the crystalline Hf₃TaN₄–a-ZrO₂ interface, with 2 O/nm² at the interface was studied in r2SCAN (remark: a learned potential made the glass), where its separated-electrode WF equals 4.739 eV and its W_sep (unrelaxed) equals 4.959 J m-2.
Ga(010) on SiC(110) (zinc blende structure) was studied in r²SCAN+rVV10 with HSE06 band edges, where its Schottky barrier height for electrons equals 0.63 eV.